- alpha-Ga2O3 in R-3c, Na on Ga's site: HSE06 (remark: a further charge may be stable) highest stable charge 4 e, lowest stable charge -2 e
- SiH2_ads → SiH_ads + H_ads on silicon-terminated Mo5Si3(110): harmonic transition-state theory on optB88-vdW//rev-vdW-DF2 (remark: the same calculation in rev-vdW-DF2 missed its lab check on barriers) log10 of the forward rate constant in s⁻¹ (200 °C) 8.8, log10 of the forward rate constant in s⁻¹ (300 °C) 9.4, log10 of the forward rate constant in s⁻¹ (400 °C) 9.9, log10 of the backward rate constant in s⁻¹ (300 °C, per site at unit coverages) 7.5
- atomic C adsorbed on Ni/Si-terminated NiSi(111) precovered with 7.8 Si per nm², 1.16 nm² cell: rev-vdW-DF2 (remark: the surface itself rearranges) net Bader charge on the adsorbate -2.62 e, work function change on adsorption -0.03 eV, highest harmonic wavenumber of the adsorbate 754 cm-1
- β-ZrF4(100) with one ZrF4 adunit, reaction Zr* + 4 F* + TMEDA(g) → ZrF4(TMEDA)(g) (TMEDA = tetramethylethylenediamine) at the added Zr atom (originally bonded to 6 F), A = 1.54 nm² per surface cell: HSE06-D3(BJ)//r2SCAN+rVV10 (remark: not checked against measurements) overall reaction energy per atom removed -0.20 eV
- F⁻-promoted Ge–Si bond hydrolysis of the SiGe cluster model Ge(SiH3)(OH)2-SiH3 in water, 3 additional explicit water molecules, 1 M etchant, associative mechanism: PBE0-D3(BJ)/SMD//B3LYP-D4 (remark: this method missed its lab check) Gibbs energy of the reactant complex relative to the separated reactants (25 °C) 13.3 kJ/mol, Gibbs energy of the first transition state relative to the separated reactants (Ge-O forms and 3 H transfers, 25 °C) 79.0 kJ/mol, Gibbs energy of the first intermediate relative to the separated reactants (adduct, 25 °C) 74.8 kJ/mol, Gibbs energy of the second transition state relative to the separated reactants (Ge-Si breaks, 25 °C) 127.9 kJ/mol, Gibbs energy of the second intermediate relative to the separated reactants (with the bond broken and a new group on the center, 25 °C) 123.9 kJ/mol, Gibbs energy of the product complex relative to the separated reactants (25 °C) 1.8 kJ/mol
- [RhCl(H2O)5]²⁺ in aqueous solution, six-coordinate octahedral, total spin 0: ωB97M-V/SMD//B3LYP-D4 with no outer waters intrinsic atomic orbital charge on Rh 1.33 e, intrinsic atomic orbital charge on the Cl ligand -0.51 e, mean intrinsic atomic orbital charge per water ligand 0.24 e, intrinsic atomic orbital charge on the most positive H 0.454 e
- indium gallium zinc oxide (InGaZnO4) in P2/m, No. 10, V_{In}-Hf_{In} pair, ordered-cation model, ground-state structure for each q: HSEsol (remark: not checked against measurements) relaxation volume (charge -2, Fermi level at the valence band top) -0.2 Å³, relaxation volume (charge -2, Fermi level at the conduction band bottom) -7.5 Å³, slope of the formation energy with tensile biaxial strain in the (001) plane (charge -2, Fermi level at the valence band top) -5 meV/%, slope of the formation energy with tensile strain under uniaxial stress along [100] (charge -2, Fermi level at the valence band top) 8 meV/%
- α-cristobalite SiO2(101) with a single-silanol surface concentration of 4.9 × 10¹⁴ cm⁻², reaction O-Si(OEt)3* + H → O-Si(OEt)2(OCHMe)* + H2 (hydrogen abstraction by a radical; following O-H* + Si(OEt)4 → O-Si(OEt)3* + EtOH; the grafted Si is bonded to one O of the surface), lateral cell size 1.63 nm²: rev-vdW-DF2//r2SCAN+rVV10 (remark: not checked against measurements) activation barrier (from the adsorbed state) 0.01 eV, transition-state energy (relative to the separated reactants) -0.01 eV, reverse barrier (from the adsorbed products) 0.43 eV, overall barrier (largest rise from any state to a later one, desorption included) 0.05 eV
- substitutional N on the O site in amorphous In-Ga-O (In:Ga = 1:1), oxygen position formerly bound to one gallium (1.81 Å) and two indium atoms (2.05, 2.21 Å): r²SCAN (remark: a learned potential made the glass; not checked against measurements, and a related check on crystals missed; a single hole may be bound too weakly; one site in one model) effective correlation energy U 0.01 eV
- a-Si3N4 with 4.3 NH2/nm² and 4.3 NH/nm², reaction [C6H4N3]* + MoCl5 → Cl* + [C6H4N3]MoCl4 at a full inhibitor layer of benzotriazole (bound by benzotriazole + NH2* → C6H4N3* + NH3; 3.4 per nm²), slab cell with a surface area of 1.16 nm²: HSE06-D3(BJ)//r2SCAN+rVV10 (remark: not checked against measurements; from a constrained structure, not a true saddle; its edge-sharing tetrahedra may be unusually reactive; one patch of a glass that a learned potential made; the slab has a lower form) transition-state energy (relative to the separated reactants) 0.48 eV, activation barrier (from the adsorbed state) 1.32 eV
- the reaction CHNH2* → CNH2* + H* on Al-terminated γ-TiAl(110): optB88-vdW//rev-vdW-DF2 (remark: not checked against measurements) reaction energy (each species adsorbed separately) -0.67 eV
- Pt(111) slab with a NO adsorbate layer, lateral cell area: 1.29 nm²: optB88-vdW//rev-vdW-DF2 mean adsorption energy per adsorbate (negative if bound) (0.8 per nm²) -1.98 eV, mean adsorption energy per adsorbate (negative if bound) (2.3 per nm²) -1.93 eV, mean adsorption energy per adsorbate (negative if bound) (4.7 per nm²) -1.79 eV, mean adsorption energy per adsorbate (negative if bound) (7.0 per nm²) -1.66 eV, mean adsorption energy per adsorbate (negative if bound) (9.3 per nm²) -1.59 eV, mean adsorption energy per adsorbate (negative if bound) (11.7 per nm²) -1.44 eV
- gas-phase ion-pair formation e⁻ + HNsBu2 → NsBu2⁺ (rearranged) + H⁻ + e⁻, parent molecule: di-sec-butylamine: B2GP-PLYP-D3(BJ)//ωB97X-D3(BJ) (remark: not checked against measurements) thermochemical threshold energy at 0 K 7.81 eV
- wurtzite Al0.67Sc0.33N with silicon substituted on 6.25% of cation sites and a compensating cation-vacancy concentration of 2.08% of cation sites, no applied stress, one SQS realization with cell contents Al28Sc16Si3N48: LDA (remark: not checked against measurements) lattice constant a 3.230 Å, lattice constant c 4.947 Å
- amorphous oxide of In and Ga in the atomic ratio 1:5, O atom (bonded to 3 Ga; 3.19 Å from the defect) at interstitial H (charge -1; as a hydroxyl; nearest metals Ga at 2.6 Å, Ga at 2.6 Å, In at 2.8 Å, Ga at 3.1 Å and Ga at 3.1 Å): r²SCAN (remark: such values missed their lab check; a learned potential made the glass; metals trap two of the electrons, and in HSE06 such forms are almost never as stable as charge +1) quadrupole coupling C_Q of ¹⁷O 5.25 MHz, field-gradient asymmetry η 0.15
- bare C54-TiSi2(001), reaction Hf(OiPr)4 → C12H27HfO4* + H* (by C-H scission; Hf(OiPr)4 = tetraisopropoxohafnium), 1.57 nm² cell, gas at 10 Pa: transition-state theory on r2SCAN+rVV10 (remark: this method missed its lab check on sticking probabilities; the slab has a lower form; with estimated vibrations) log10 of the reverse rate constant in s⁻¹ (250 °C) 10.7, log10 of the reaction probability per collision (250 °C) 0.0
- amorphous In-Ga-Zn-O (In:Ga:Zn = 2:1:2), In atom (bonded to 5 O; 3.54 Å from the defect) at an O vacancy (charge 0; the missing O was bonded to 2 In, 1 Ga and 1 Zn; nearest metals Zn at 1.5 Å, In at 1.9 Å, Ga at 2.5 Å, In at 2.6 Å and Zn at 3.1 Å): r²SCAN (remark: not checked against measurements; a learned potential made the glass; with the core hole its sign may differ) initial-state In 1s binding-energy shift (relative to its element's mean in the defect-free film) 0.11 eV, initial-state In 1s binding-energy shift (relative to the same atom without the defect) 0.12 eV
- Al-Sb bond breaking by H3PO4(aq) in AlSb modeled as an Al(OH)2(H2O)-SbH2 cluster, extra explicit waters: 3, etchant: 1 M, path: new group binds to the metal first: LC-ωPBE-D3(BJ)/SMD//B3LYP-D4 (remark: this method missed its lab check; the change with temperature is unreliable; the metal has fewer neighbors than in many solids, so may react far more easily than its film; the metal may hold too few waters; ωB97M-V's barriers on metals are below measured ones) log10 of the Eyring rate per bond in s⁻¹ (80 °C, 1 mol/L of etchant) 6.7, log10 of the Eyring rate per bond in s⁻¹ (160 °C, 1 mol/L of etchant) 7.1
- bond scission of adsorbed MoOI2 that gives MoOI* and I* on molybdenum (321): RPBE//rev-vdW-DF2 (remark: a bond is so stretched that an adsorbate may be little more than its pieces) activation barrier from the adsorbed reactant 0.01 eV
- H:Si(001)-2×1, band of the Ge-H stretch of GeH2 bonded to two Si (the lower in wavenumber of 2 such; one mode per cell) at the reacting site before the step H* + H* → H2(g) (with both atoms from the first of two neighbouring top atoms that aren't dimerised (SiH-H and GeH-H); each site atom also has an outer H), A_cell = 2.4 nm²: PBEsol (remark: not checked against measurements; rough, from few k-points) infrared intensity (per cell, summed over both in-plane directions) 190 km/mol
- gas-phase dissociative ionization e⁻ + HfF4(NCMe) → HfF4 + MeCN⁺ + 2 e⁻, NCMe: acetonitrile: B2GP-PLYP-D3(BJ)//ωB97X-D3(BJ) (remark: not checked against measurements) thermochemical threshold energy at 0 K 12.93 eV
- CH2C* dissociation into CH2* and C* on the Si-terminated PtSi(011) surface (lattice parameters b < a < c): harmonic transition-state theory on r2SCAN+rVV10//rev-vdW-DF2 (remark: the same calculation in rev-vdW-DF2 missed its lab check on barriers; the surface itself rearranges) log10 of the forward rate constant in s⁻¹ (200 °C) -11.1, log10 of the forward rate constant in s⁻¹ (300 °C) -6.9, log10 of the forward rate constant in s⁻¹ (400 °C) -3.9
- amorphous In-Ga-Zn-O (In:Ga:Zn = 5:1:6), O atom (bonded to 1 In and 3 Zn; 3.29 Å from the defect) at an O vacancy holding two H (charge +2; as one H on metal and a hydroxyl; the missing O was bonded to 1 In and 3 Zn; nearest metals Zn at 1.8 Å, In at 2.0 Å, Zn at 2.4 Å, Zn at 2.4 Å and In at 3.6 Å): LAK on r2SCAN geometries (remark: such values missed their lab check; a learned potential made the glass; includes a lasting rearrangement of the glass) quadrupole coupling C_Q of ¹⁷O -1.72 MHz
- gaseous Ir(thd)⁺, doublet, cation of: (2,2,6,6-tetramethyl-3,5-heptanedionato)iridium: ωB97X-D3(BJ) Ir-O distance (center to ligand) 1.910 Å, O-Ir-O angle 100 degrees
- amorphous In-Ga-Zn oxide (In:Ga:Zn = 3:1:2), O atom (bonded to 1 In, 1 Ga and 2 Zn; 3.65 Å from the defect) at an O vacancy (charge +2; the missing O was bonded to 1 In, 2 Ga and 1 Zn; nearest metals Zn at 2.0 Å, In at 2.1 Å, Ga at 2.2 Å, Ga at 2.3 Å and In at 3.7 Å): LAK on r2SCAN geometries (remark: such values missed their lab check; a learned potential made the glass; includes a lasting rearrangement of the glass) quadrupole coupling C_Q of ¹⁷O -3.00 MHz
- Al(N(CH3)2)2 adsorbed on Al-terminated Al3Ti(110): optB88-vdW//rev-vdW-DF2 (remark: the same calculation in rev-vdW-DF2 missed its lab check) formation energy (against Al(s), CH4(g), NH3(g) and H2(g)) 0.88 eV
- amorphous TiO2 surface bearing 4.1 OH groups per nm², reaction Hf(OiPr)4 → Hf(OiPr)3* + OiPr* (Hf(OiPr)4 = tetraisopropoxohafnium), slab cell with a surface area of 1.46 nm²: r2SCAN+rVV10 (remark: one patch of a glass that a learned potential made) length of the new Hf-O bond in the product 2.15 Å, length of the new O-Ti bond in the product 1.77 Å
- NbPSe in Immm, No. 71, r²SCAN geometry, a < b < c setting: PBEsol + Boltzmann transport with a constant mean free path (remark: the same calculation in r2SCAN missed its lab check; a component's sign depends on the scattering that is assumed; so anisotropic that a polycrystal's value can lie far from the mean) ordinary weak-field Hall coefficient at 295 K (negative if electron-like) (field along a) -0.605 ×10⁻¹⁰ m³/C, ordinary weak-field Hall coefficient at 295 K (negative if electron-like) (field along b) -4.25 ×10⁻¹⁰ m³/C, ordinary weak-field Hall coefficient at 295 K (negative if electron-like) (field along c) -3.44 ×10⁻¹⁰ m³/C, ordinary weak-field Hall coefficient at 295 K (negative if electron-like) (averaged over directions) -2.77 ×10⁻¹⁰ m³/C
- gas-phase reaction [InH2(NEtMe)]2 → 2 InH2(NEtMe): a collision-limit estimate on r2SCAN-D4//PBE0-D3(BJ) (remark: not checked against measurements) log10 of an upper bound on the high-pressure rate constant in s⁻¹ (200 °C) -1.5, log10 of an upper bound on the high-pressure rate constant in s⁻¹ (300 °C) 2.2, log10 of an upper bound on the high-pressure rate constant in s⁻¹ (400 °C) 4.8
- LiNi2Si in Fm-3m: PBEsol (remark: not checked against measurements) product ρλ of resistivity and mean free path (constant mean free path) 6.26 ×10⁻¹⁶ Ω m²
- copper (Cu) in Fm-3m, No. 225, Hf replacing Cu at the coherent twin interface with (111) twin plane: PBEsol on r2SCAN geometries (remark: not checked against measurements) segregation energy (on the site nearest the fault plane, negative if bound) 0.005 eV, segregation energy (on the lowest site near the fault, negative if bound) -0.024 eV
- wurtzite aluminium nitride in P6_3mc, No. 186, point defect C_{Al}, charge -2, spin 1/2, about Cs symmetry, nucleus: C with 2 N at 1.53 Å and 2 Al at 2.13 Å, part of the defect and with the most spin: DD-PBE0 on HSE06 geometries (remark: this charge is never the stable one) isotropic ¹³C hyperfine coupling a 255 MHz, axial ¹³C hyperfine coupling b (A∥ = a + 2b) 72.1 MHz, net spin on the atom (in its Voronoi cell) 0.695 electrons